Computed values

| Formula | Symmetry | Case | Method | Remark | Result |
|---|---|---|---|---|---|
| triclinic Na2HPO4·H2O | P-1 | electrons | HSE06 with spin–orbit coupling | - | thermoelectric power (TEP) at 300 K with doping of 1e+18 per cubic centimetre -405 μV/K; thermoelectric power (TEP) at 300 K with doping of 1e+19 per cubic centimetre -214 μV/K; thermoelectric power (TEP) at 300 K with doping of 1e+20 per cubic centimetre -69 μV/K |
| Ba2TiS4 | Pnma | electrons | r2SCAN with spin–orbit coupling | - | thermoelectric power (TEP) at 300 K with doping of 1e+18 per cubic centimetre -517 μV/K; thermoelectric power (TEP) at 300 K with doping of 1e+19 per cubic centimetre -322 μV/K; thermoelectric power (TEP) at 300 K with doping of 1e+20 per cubic centimetre -152 μV/K; thermoelectric power (TEP) at 300 K with doping of 1e+21 per cubic centimetre -68 μV/K |
| InSbSe3 | Cmc21 | holes | r2SCAN with spin–orbit coupling | The undoped crystal's own electrons and holes change the coefficient by 10 μV/K or more up to 10¹⁸ per cm³ at 600 K and up to 10¹⁹ at 900 K, and the second set's often at heavier doping and lower temperature too. Those values, of which some even have their sign reversed, hang on the gap, and on giving electrons and holes the same relaxation time. r2SCAN usually makes a gap too narrow. HSE06 gives these bands a gap of 0.58 eV | thermoelectric power (TEP) at 300 K with doping of 1e+18 per cubic centimetre 434 μV/K; thermoelectric power (TEP) at 300 K with doping of 1e+19 per cubic centimetre 248 μV/K; thermoelectric power (TEP) at 300 K with doping of 1e+20 per cubic centimetre 121 μV/K; thermoelectric power (TEP) at 300 K with doping of 1e+21 per cubic centimetre 46 μV/K |
| MoTe2 | P-6m2 | holes | HSE06 with spin–orbit coupling | - | thermoelectric power (TEP) at 300 K with doping of 1e+18 per cubic centimetre 496 μV/K; thermoelectric power (TEP) at 300 K with doping of 1e+19 per cubic centimetre 301 μV/K; thermoelectric power (TEP) at 300 K with doping of 1e+20 per cubic centimetre 131 μV/K; thermoelectric power (TEP) at 300 K with doping of 1e+21 per cubic centimetre 27 μV/K |
| orthorhombic MgB4 | Pnma | holes | r2SCAN with spin–orbit coupling | The undoped crystal's own electrons and holes change the coefficient by 10 μV/K or more up to 10¹⁸ per cm³ at 600 K and up to 10¹⁹ at 900 K, and the second set's often at heavier doping and lower temperature too. Those values hang on the gap, and on giving electrons and holes the same relaxation time. r2SCAN usually makes a gap too narrow. HSE06 gives these bands a gap of 0.67 eV | thermoelectric power (TEP) at 300 K with doping of 1e+18 per cubic centimetre 361 μV/K; thermoelectric power (TEP) at 300 K with doping of 1e+19 per cubic centimetre 174 μV/K; thermoelectric power (TEP) at 300 K with doping of 1e+20 per cubic centimetre 48 μV/K |
| LaInTe2 | Amm2 | holes | HSE06 with spin–orbit coupling | - | thermoelectric power (TEP) at 300 K with doping of 1e+18 per cubic centimetre 414 μV/K; thermoelectric power (TEP) at 300 K with doping of 1e+19 per cubic centimetre 223 μV/K; thermoelectric power (TEP) at 300 K with doping of 1e+20 per cubic centimetre 84 μV/K |
| orthorhombic K2AgTaS4 | Fddd | electrons | HSE06 with spin–orbit coupling | - | thermoelectric power (TEP) at 300 K with doping of 1e+18 per cubic centimetre -652 μV/K; thermoelectric power (TEP) at 300 K with doping of 1e+19 per cubic centimetre -454 μV/K; thermoelectric power (TEP) at 300 K with doping of 1e+20 per cubic centimetre -265 μV/K; thermoelectric power (TEP) at 300 K with doping of 1e+21 per cubic centimetre -104 μV/K |
| CdI2-type MgCl2 | - | holes | r2SCAN with spin–orbit coupling | - | thermoelectric power (TEP) at 300 K with doping of 1e+18 per cubic centimetre 612 μV/K; thermoelectric power (TEP) at 300 K with doping of 1e+19 per cubic centimetre 414 μV/K; thermoelectric power (TEP) at 300 K with doping of 1e+20 per cubic centimetre 220 μV/K; thermoelectric power (TEP) at 300 K with doping of 1e+21 per cubic centimetre 66 μV/K |
| tetragonal MgGaAlTe4 | I-4 | electrons | HSE06 with spin–orbit coupling | - | thermoelectric power (TEP) at 300 K with doping of 1e+18 per cubic centimetre -361 μV/K; thermoelectric power (TEP) at 300 K with doping of 1e+19 per cubic centimetre -176 μV/K; thermoelectric power (TEP) at 300 K with doping of 1e+20 per cubic centimetre -54 μV/K |
| MgAgAs-type YAuPb | - | holes | HSE06 with spin–orbit coupling | - | thermoelectric power (TEP) at 300 K with doping of 1e+18 per cubic centimetre -30 μV/K; thermoelectric power (TEP) at 300 K with doping of 1e+19 per cubic centimetre -25 μV/K; thermoelectric power (TEP) at 300 K with doping of 1e+20 per cubic centimetre 30 μV/K; thermoelectric power (TEP) at 300 K with doping of 1e+21 per cubic centimetre 18 μV/K |
| tetragonal Pb2OF2 | P42/nmc | holes | r2SCAN with spin–orbit coupling | - | thermoelectric power (TEP) at 300 K with doping of 1e+18 per cubic centimetre 735 μV/K; thermoelectric power (TEP) at 300 K with doping of 1e+19 per cubic centimetre 537 μV/K; thermoelectric power (TEP) at 300 K with doping of 1e+20 per cubic centimetre 342 μV/K; thermoelectric power (TEP) at 300 K with doping of 1e+21 per cubic centimetre 167 μV/K |
| cubic Ba4O3 | P-43m | holes | HSE06 with spin–orbit coupling | - | thermoelectric power (TEP) at 300 K with doping of 1e+18 per cubic centimetre 537 μV/K; thermoelectric power (TEP) at 300 K with doping of 1e+19 per cubic centimetre 340 μV/K; thermoelectric power (TEP) at 300 K with doping of 1e+20 per cubic centimetre 159 μV/K; thermoelectric power (TEP) at 300 K with doping of 1e+21 per cubic centimetre 61 μV/K |
| orthorhombic Y2TiSnO7 | Imma | electrons | r2SCAN with spin–orbit coupling | - | thermoelectric power (TEP) at 300 K with doping of 1e+18 per cubic centimetre -581 μV/K; thermoelectric power (TEP) at 300 K with doping of 1e+19 per cubic centimetre -384 μV/K; thermoelectric power (TEP) at 300 K with doping of 1e+20 per cubic centimetre -198 μV/K; thermoelectric power (TEP) at 300 K with doping of 1e+21 per cubic centimetre -73 μV/K |
| hexagonal CaMgGe | P-62m | electrons | r2SCAN with spin–orbit coupling | The undoped crystal's own electrons and holes change the coefficient by 10 μV/K or more up to 10¹⁸ per cm³ at 300 K, up to 10¹⁹ at 600 K and up to 10¹⁹ at 900 K, and the second set's often at heavier doping and lower temperature too. Those values hang on the gap, and on giving electrons and holes the same relaxation time. r2SCAN usually makes a gap too narrow. HSE06 gives these bands a gap of 0.24 eV | thermoelectric power (TEP) at 300 K with doping of 1e+18 per cubic centimetre -162 μV/K; thermoelectric power (TEP) at 300 K with doping of 1e+19 per cubic centimetre -104 μV/K; thermoelectric power (TEP) at 300 K with doping of 1e+20 per cubic centimetre -65 μV/K |
| tetragonal MgZrN2 | I41/amd | electrons | r2SCAN with spin–orbit coupling | The undoped crystal's own electrons and holes change the coefficient by 10 μV/K or more up to 10¹⁸ per cm³ at 900 K, and the second set's often at heavier doping and lower temperature too. Those values hang on the gap, and on giving electrons and holes the same relaxation time. r2SCAN usually makes a gap too narrow. HSE06 gives these bands a gap of 1.57 eV | thermoelectric power (TEP) at 300 K with doping of 1e+18 per cubic centimetre -373 μV/K; thermoelectric power (TEP) at 300 K with doping of 1e+19 per cubic centimetre -186 μV/K; thermoelectric power (TEP) at 300 K with doping of 1e+20 per cubic centimetre -55 μV/K |
| orthorhombic Rb2AgNbS4 | Fddd | holes | r2SCAN with spin–orbit coupling | - | thermoelectric power (TEP) at 300 K with doping of 1e+18 per cubic centimetre 644 μV/K; thermoelectric power (TEP) at 300 K with doping of 1e+19 per cubic centimetre 446 μV/K; thermoelectric power (TEP) at 300 K with doping of 1e+20 per cubic centimetre 253 μV/K; thermoelectric power (TEP) at 300 K with doping of 1e+21 per cubic centimetre 96 μV/K |
| trigonal SrCaMgF6 | P-31c | electrons | r2SCAN with spin–orbit coupling | - | thermoelectric power (TEP) at 300 K with doping of 1e+18 per cubic centimetre -420 μV/K; thermoelectric power (TEP) at 300 K with doping of 1e+19 per cubic centimetre -227 μV/K; thermoelectric power (TEP) at 300 K with doping of 1e+20 per cubic centimetre -73 μV/K |
| AgNbO3 | Cmcm | electrons | HSE06 with spin–orbit coupling | - | thermoelectric power (TEP) at 300 K with doping of 1e+18 per cubic centimetre -491 μV/K; thermoelectric power (TEP) at 300 K with doping of 1e+19 per cubic centimetre -299 μV/K; thermoelectric power (TEP) at 300 K with doping of 1e+20 per cubic centimetre -152 μV/K; thermoelectric power (TEP) at 300 K with doping of 1e+21 per cubic centimetre -61 μV/K |
| DyCuSn | P63/mmc | electrons | r2SCAN with spin–orbit coupling | The undoped crystal's own electrons and holes change the coefficient by 10 μV/K or more up to 10²¹ per cm³ at 300 K, up to 10²¹ at 600 K and up to 10²¹ at 900 K, and the second set's often at heavier doping and lower temperature too. Those values hang on the overlap, and on giving electrons and holes the same relaxation time. r2SCAN can close a real gap. In the DFT code and without spin-orbit coupling, HSE06 gives these bands no gap | thermoelectric power (TEP) at 300 K with doping of 1e+18 per cubic centimetre -3 μV/K; thermoelectric power (TEP) at 300 K with doping of 1e+19 per cubic centimetre -3 μV/K; thermoelectric power (TEP) at 300 K with doping of 1e+20 per cubic centimetre -3 μV/K; thermoelectric power (TEP) at 300 K with doping of 1e+21 per cubic centimetre -2 μV/K |
| TlPt2S3 | P-3m1 | holes | r2SCAN with spin–orbit coupling | The undoped crystal's own electrons and holes change the coefficient by 10 μV/K or more up to 10¹⁹ per cm³ at 900 K, and the second set's often at heavier doping and lower temperature too. Those values hang on the gap, and on giving electrons and holes the same relaxation time. r2SCAN usually makes a gap too narrow. HSE06 gives these bands a gap of 1.51 eV | thermoelectric power (TEP) at 300 K with doping of 1e+18 per cubic centimetre 564 μV/K; thermoelectric power (TEP) at 300 K with doping of 1e+19 per cubic centimetre 368 μV/K; thermoelectric power (TEP) at 300 K with doping of 1e+20 per cubic centimetre 195 μV/K; thermoelectric power (TEP) at 300 K with doping of 1e+21 per cubic centimetre 88 μV/K |
| monoclinic K2Cu2GeS4 | P2/c | holes | r2SCAN with spin–orbit coupling | - | thermoelectric power (TEP) at 300 K with doping of 1e+18 per cubic centimetre 737 μV/K; thermoelectric power (TEP) at 300 K with doping of 1e+19 per cubic centimetre 539 μV/K; thermoelectric power (TEP) at 300 K with doping of 1e+20 per cubic centimetre 342 μV/K; thermoelectric power (TEP) at 300 K with doping of 1e+21 per cubic centimetre 153 μV/K |
| tetragonal Pt5InP | P4/mmm | electrons | r2SCAN with spin–orbit coupling | The undoped crystal's own electrons and holes change the coefficient by 10 μV/K or more up to 10²¹ per cm³ at 300 K, up to 10²¹ at 600 K and up to 10²¹ at 900 K, and the second set's often at heavier doping and lower temperature too. Those values hang on the overlap, and on giving electrons and holes the same relaxation time. r2SCAN can close a real gap. HSE06 gives these bands no gap | thermoelectric power (TEP) at 300 K with doping of 1e+18 per cubic centimetre 0 μV/K; thermoelectric power (TEP) at 300 K with doping of 1e+19 per cubic centimetre 0 μV/K; thermoelectric power (TEP) at 300 K with doping of 1e+20 per cubic centimetre -1 μV/K; thermoelectric power (TEP) at 300 K with doping of 1e+21 per cubic centimetre -5 μV/K |
| W3MoSe8 | P-6m2 | holes | HSE06 with spin–orbit coupling | - | thermoelectric power (TEP) at 300 K with doping of 1e+18 per cubic centimetre 520 μV/K; thermoelectric power (TEP) at 300 K with doping of 1e+19 per cubic centimetre 326 μV/K; thermoelectric power (TEP) at 300 K with doping of 1e+20 per cubic centimetre 156 μV/K; thermoelectric power (TEP) at 300 K with doping of 1e+21 per cubic centimetre 29 μV/K |
| tetragonal BaSrHf2O6 | I-42m | holes | r2SCAN with spin–orbit coupling | - | thermoelectric power (TEP) at 300 K with doping of 1e+18 per cubic centimetre 752 μV/K; thermoelectric power (TEP) at 300 K with doping of 1e+19 per cubic centimetre 554 μV/K; thermoelectric power (TEP) at 300 K with doping of 1e+20 per cubic centimetre 357 μV/K; thermoelectric power (TEP) at 300 K with doping of 1e+21 per cubic centimetre 166 μV/K |
| Ca3ZnO4 | Cmmm | holes | r2SCAN with spin–orbit coupling | - | thermoelectric power (TEP) at 300 K with doping of 1e+18 per cubic centimetre 689 μV/K; thermoelectric power (TEP) at 300 K with doping of 1e+19 per cubic centimetre 492 μV/K; thermoelectric power (TEP) at 300 K with doping of 1e+20 per cubic centimetre 298 μV/K; thermoelectric power (TEP) at 300 K with doping of 1e+21 per cubic centimetre 147 μV/K |
| tetragonal AgGa2AsSe2 | I-4m2 | holes | r2SCAN with spin–orbit coupling | The undoped crystal's own electrons and holes change the coefficient by 10 μV/K or more up to 10¹⁹ per cm³ at 600 K and up to 10¹⁹ at 900 K, and the second set's often at heavier doping and lower temperature too. Those values, of which some even have their sign reversed, hang on the gap, and on giving electrons and holes the same relaxation time. r2SCAN usually makes a gap too narrow. HSE06 gives these bands a gap of 0.84 eV | thermoelectric power (TEP) at 300 K with doping of 1e+18 per cubic centimetre 466 μV/K; thermoelectric power (TEP) at 300 K with doping of 1e+19 per cubic centimetre 291 μV/K; thermoelectric power (TEP) at 300 K with doping of 1e+20 per cubic centimetre 154 μV/K; thermoelectric power (TEP) at 300 K with doping of 1e+21 per cubic centimetre 60 μV/K |
| SrHf(AsO4)2 | C2/m | electrons | r2SCAN with spin–orbit coupling | - | thermoelectric power (TEP) at 300 K with doping of 1e+18 per cubic centimetre -562 μV/K; thermoelectric power (TEP) at 300 K with doping of 1e+19 per cubic centimetre -365 μV/K; thermoelectric power (TEP) at 300 K with doping of 1e+20 per cubic centimetre -179 μV/K; thermoelectric power (TEP) at 300 K with doping of 1e+21 per cubic centimetre -39 μV/K |
| rhombohedral CdInSbS | R3m | holes | r2SCAN with spin–orbit coupling | The undoped crystal's own electrons and holes change the coefficient by 10 μV/K or more up to 10¹⁹ per cm³ at 300 K, up to 10¹⁹ at 600 K and up to 10²⁰ at 900 K, and the second set's often at heavier doping and lower temperature too. Those values hang on the gap, and on giving electrons and holes the same relaxation time. r2SCAN usually makes a gap too narrow. HSE06 gives these bands a gap of 0.04 eV | thermoelectric power (TEP) at 300 K with doping of 1e+18 per cubic centimetre 58 μV/K; thermoelectric power (TEP) at 300 K with doping of 1e+19 per cubic centimetre 123 μV/K; thermoelectric power (TEP) at 300 K with doping of 1e+20 per cubic centimetre 57 μV/K |
| cubic TaRhSn | F-43m | holes | r2SCAN with spin–orbit coupling | The undoped crystal's own electrons and holes change the coefficient by 10 μV/K or more up to 10¹⁸ per cm³ at 900 K, and the second set's often at heavier doping and lower temperature too. Those values hang on the gap, and on giving electrons and holes the same relaxation time. HSE06 gives these bands a gap of 1.45 eV | thermoelectric power (TEP) at 300 K with doping of 1e+18 per cubic centimetre 639 μV/K; thermoelectric power (TEP) at 300 K with doping of 1e+19 per cubic centimetre 444 μV/K; thermoelectric power (TEP) at 300 K with doping of 1e+20 per cubic centimetre 267 μV/K; thermoelectric power (TEP) at 300 K with doping of 1e+21 per cubic centimetre 142 μV/K |
| orthorhombic CdBe2Se3 | Fdd2 | electrons | r2SCAN with spin–orbit coupling | - | thermoelectric power (TEP) at 300 K with doping of 1e+18 per cubic centimetre -310 μV/K; thermoelectric power (TEP) at 300 K with doping of 1e+19 per cubic centimetre -141 μV/K; thermoelectric power (TEP) at 300 K with doping of 1e+20 per cubic centimetre -63 μV/K |
| trigonal SrTaAsO6 | P312 | holes | r2SCAN with spin–orbit coupling | The holes are so heavy that they may hop rather than move in bands, which the calculation assumes | thermoelectric power (TEP) at 300 K with doping of 1e+18 per cubic centimetre 802 μV/K; thermoelectric power (TEP) at 300 K with doping of 1e+19 per cubic centimetre 604 μV/K; thermoelectric power (TEP) at 300 K with doping of 1e+20 per cubic centimetre 406 μV/K; thermoelectric power (TEP) at 300 K with doping of 1e+21 per cubic centimetre 210 μV/K |
| triclinic Ba2BiO4 | P1 | holes | HSE06 with spin–orbit coupling | - | thermoelectric power (TEP) at 300 K with doping of 1e+18 per cubic centimetre 528 μV/K; thermoelectric power (TEP) at 300 K with doping of 1e+19 per cubic centimetre 331 μV/K; thermoelectric power (TEP) at 300 K with doping of 1e+20 per cubic centimetre 142 μV/K; thermoelectric power (TEP) at 300 K with doping of 1e+21 per cubic centimetre 18 μV/K |